| Compound | Symmetry | Case | Method | Remark | Energy per atom referenced to the Cm-ordered phase with 54% unlike pairs [meV per atom] |
|---|---|---|---|---|---|
| ordered In0.25Al0.5Ga0.25As0.75Sb0.25 | P1, No. 1 | P1 order with 54% unlike pairs | PET-MAD-S 1.6 (machine-learned potential) | - | -5.560 |
| AlSc2YN4 | P1, No. 1 | P1 order with 58% unlike pairs | rev-vdW-DF2 | doubtful: it includes the strain energy of another functional's geometry | 26.88 |